Simulation summary

Sc₂NiSi₃ (space group Fmmm, orthorhombic) | r2SCAN | imaginary part of the interband dielectric function at 3 eV: 14 | imaginary part of the interband dielectric function at 5 eV: 11
Th₂Au₃Zn (space group Imm2, orthorhombic) | r2SCAN | n(Th 6d) per atom summed over filled states: 3.1 | occupied Th 6d band centre relative to E_F: -2.74 eV | n(Th 5f) per atom summed over filled states: 0.6 | occupied Th 5f band centre relative to E_F: -2.10 eV | n(Au 5d) per atom summed over filled states: 9.5 | occupied Au 5d band centre relative to E_F: -5.16 eV
Na4Np3PuS8 (space group R-3m) | r2SCAN | spin splitting between the valence band edges: 2.26 eV | width of the fully spin-polarized energy window above the CBM: 0.80 eV
HfPt₅Zn₄ (space group P4/mmm, tetragonal) | r2SCAN | Bader partial charge averaged over Hf sites: 1.81 e | Bader partial charge averaged over Pt sites: -0.89 e | Bader partial charge averaged over Zn sites: 0.66 e
SnPO4 (space group P21/c) | r2SCAN | Pugh's ductility index (B/G): 1.26 | compressional wave velocity: 4.98 km/s | shear wave velocity: 3.09 km/s | mean acoustic wave velocity: 3.41 km/s | Debye temperature θ_D: 427 K | minimum lattice thermal conductivity: 1.1 W/(m·K)
VOF₃ (space group P4₁, tetragonal) | r2SCAN | r2SCAN band gap without spin-orbit coupling: 3.53 eV
Ba₂Pt₄Bi₃Sb (space group P4̄m2, tetragonal) | r²SCAN+rVV10 | theoretical band-gap energy: 0.00 eV
Ag₃GeF₆ (space group Pnnm, orthorhombic) | r2SCAN (remark: metallic, and in good metals electrons carry most of the heat) | Pugh's ductility index (B/G): 5.17 | compressional wave velocity: 3.44 km/s | shear wave velocity: 1.35 km/s | mean acoustic wave velocity: 1.53 km/s | Debye temperature θ_D: 190 K | minimum lattice thermal conductivity: 0.60 W/(m·K)